Calculated properties

* clean Si(001)-2×1 at an in-plane strain of −3.0%, neutral Te atom on Si's site, slab model with a 2.22 nm² lateral cell: rev-vdW-DF2//r2SCAN+rVV10 (remark: r2SCAN+rVV10 missed its lab check; includes a rearrangement of the surface; may include the trapping of the dopant's carrier) segregation energy from layer 9 to the surface layer, negative if favorable -3.35 eV, energy of the atom in the fourth layer under a dimer row relative to the ninth layer -0.97 eV
* conversion of the ring species cyclo[C(CH2)CHCHCHCH]* to cyclo[C(CH)CHCHCHCH]* with release of H* onto Ir(100): rev-vdW-DF2 length of the breaking C-H bond in the transition state 1.53 Å, rigid-slab imaginary frequency at the first-order saddle point, given as a positive number 819 cm^-1, transition-state net Bader charge of the adsorbate -0.34 e, ZPE correction to E_a,fwd -0.19 eV
* Si(111) surface with every top-layer atom capped by a single Cl, one impact of a neutral 50 eV Ar atom, perpendicular incidence, target point 0.1 Å from the highest Si, line 0.10 Å from Cl lying 2.1 Å above the top and 0.10 Å from Si lying at the top, substrate at 0 K, depth zero at the host's highest atom and negative above it: r2SCAN molecular dynamics (remark: one trajectory, not a mean) total kinetic energy of the slab atoms after 219.9 fs 6.84 eV, total kinetic energy of the slab atoms after 303.9 fs 5.49 eV
* gas-phase dissociative electron attachment e⁻ + SbCl3(NMe3) → SbCl2(NMe3)⁻ + Cl: B2GP-PLYP-D3(BJ)//ωB97X-D3(BJ) (remark: not checked against measurements) 0 K thermochemical threshold energy 1.88 eV
* NiAl growth on the Al-terminated NiAl(100) surface by thermal ALD with sequential pulses of Ni(iPr-MeAMD)2 and then Al(C2H5)3, doses: 10 Pa for 2 s then 100 Pa for 10 s, with 5 s purges, iPr-amd: N,N'-diisopropylacetamidinate: a mean-field microkinetic model on rev-vdW-DF2 (worse than guessing on published processes) (remark: this model missed its lab check; the model has no sink for the precursor's carbon, so any that stays limits growth; the cycles deposit an excess of the co-reactant's metal, with solid C favoured; the co-reactant alone keeps depositing its own metal; not yet steady) net growth per cycle (GPC) of Al at 400 °C 97 atoms/nm², net growth per cycle (GPC) of Ni at 400 °C 0.0093 atoms/nm²
* the reaction Al(CH3CH(CH2)CH3)I2* → AlI2* + CH3CH(CH2)CH3* on Al/Cu-terminated η2-CuAl(001) (axes b < c < a): RPBE//rev-vdW-DF2 (remark: this method puts whole depositions too far uphill) energy change of the surface reaction, each species adsorbed on its own 0.18 eV
* amorphous gallium-zinc oxide (1:2 Ga:Zn), O atom (of a hydroxyl; neighbours Zn at 1.93 Å (which has 4 O), Zn at 2.01 Å (4 O); H at 0.970 Å; 0.97 Å from the defect) at interstitial H (charge +1; as a hydroxyl; nearest metals Zn at 2.5 Å, Zn at 2.7 Å, Zn at 2.8 Å, Ga at 2.8 Å and Ga at 3.1 Å): r2SCAN with half a core hole (remark: such values missed their lab check; a learned potential made the glass; includes a lasting rearrangement of the glass) O K-edge absorption onset shift relative to the same atom without the defect 1.58 eV, O K-edge absorption centroid shift relative to the same atom without the defect 1.34 eV
* GaAlAs2 (P-4m2) with Cd on 12.5% of the Ga sites (1.4×10²¹ cm⁻³), ordered alloy, periodic array of neutral dopants, at the undoped r2SCAN lattice, no spin-orbit coupling: r2SCAN meta-GGA (remark: the same calculation in HSE06 missed its lab check) computed bandgap shift of the undoped host with the same number of holes and a uniform compensating background 0.026 eV, increase in the optical gap ΔE_g,opt (undoped host, equal hole density in jellium) 0.409 eV, Drude effective mass of the pure host with as many valence-band holes on a homogeneous negative background 0.514 mₑ, unscreened intraband plasma energy ħω_p of the undoped host cell charged with an equal number of holes in jellium 1.92 eV
* antipolar orthorhombic (Pbca) Hf0.5Zr0.5O2 with Mg on 6.25% of the cation sites and compensating vacancies on 3.12% of the O sites, clamped to the polar phase's (001) plane at 0% biaxial strain, in its own lowest orientation, one quasi-random Hf15Zr15Mg2O62 cell: r2SCAN+rVV10 V/N_cation 33.40 Å³, σ_in-plane, mean (+ tensile, − compressive) 2.3 GPa
* amorphous mixed oxide of indium, gallium and zinc in the atomic proportions 1:3:6, O atom (bonded to 1 In, 1 Ga and 2 Zn; 3.47 Å from the defect) (the higher in coupling of 2 such) at an O vacancy with one H 3.6 Å away (charge -1; as H on metal; the missing O was bonded to 4 Zn; the metals nearest to the vacant site are Zn at 1.6 Å, In at 1.6 Å, Zn at 1.9 Å, Zn at 3.3 Å and Zn at 3.5 Å): r2SCAN meta-GGA (remark: such values missed their lab check; a learned potential made the glass; metals trap two of the electrons, and in HSE06 such forms are almost never as stable as charge +1; the sign means little, as η is near 1) ¹⁷O C_Q 3.05 MHz, EFG asymmetry parameter η 0.96
* adsorbate-free Al(111) surface, ordered monolayer of the phosphonic acid C10H6F17O3P (R-PO(OH)2 → RPO3H* + ½ H2, R = 1H,1H,2H,2H-perfluorodecyl), 3.63 molecules per square nanometre, with 1 in the computational cell: r2SCAN+rVV10 on rev-vdW-DF2 geometries (remark: this kind of calculation missed its lab check; such changes were mostly too negative; a thicker slab binds a little more weakly) work function shift relative to the uncoated surface 0.41 eV
* (10-10) face of AlN whose topmost Al atoms each carry one NH2 and whose topmost N atoms each carry one H, band of the N-H stretch of weakly hydrogen-bonded NH bonded to Al and Hf (one mode per cell) at the reacting site before the step N-H* + N-Hf(NH2)3* → (N)2Hf(NH2)2* + NH3 (earlier: HfCl4 binds at N-H and loses Cl as HCl, then NH3 replaces the grafted group's Cl with NH2, releasing HCl (three times)), computational cell 0.9 nm² in area: DFT (PBEsol) (remark: not checked against measurements; another conformer than in r2SCAN+rVV10) integrated IR absorption intensity per cell, polarised along the surface normal 2.6 km/mol
* amorphous indium-zinc oxide (2:1 In:Zn), O atom (bonded to 4 Zn; 3.10 Å from the defect) at two interstitial H from a split H2 (charge 0; as one H on metal and a hydroxyl; the metals nearest to either H are Zn at 1.6 Å, Zn at 1.7 Å, In at 2.6 Å, Zn at 2.6 Å and In at 2.6 Å): r2SCAN meta-GGA (remark: not checked against measurements; a learned potential made the glass; with the core hole its sign may differ) O 1s BE shift (initial state only) vs. mean O BE of the defect-free film -0.20 eV, initial-state oxygen 1s core-electron binding energy minus that of the same atom without the defect -0.18 eV
* hexagonal Pd2Si in P-62m, No. 189, Sc_Si defect, lowest of the nonequivalent sites, elemental-reference or zero-vacancy-energy bounds for the rich limits, equilibrium with other compounds disregarded: RPBE on r2SCAN geometries (remark: not checked against measurements) dissolution energy of Sc from bulk Sc (Pd-rich) -2.26 eV, dissolution energy of Sc from bulk Sc (Si-rich) -0.28 eV
* monoclinic HfO2 in P21/c, Sn on Hf's site next to Zr on Hf's site, charge -2: r2SCAN meta-GGA (remark: such values missed their lab check, which had only other elements) initial-state Hf 4f core-level shift ΔE_B with respect to the perfect crystal for the atom at 3.1 Å from the defect centre -0.46 eV
* F on As's site in free-standing monolayer arsenene (buckled honeycomb): HSE06 hybrid DFT stable defect charge q (E_F = midgap) 0.00 e, largest stable q (signed) 0.00 e, lowest stable charge state -1 e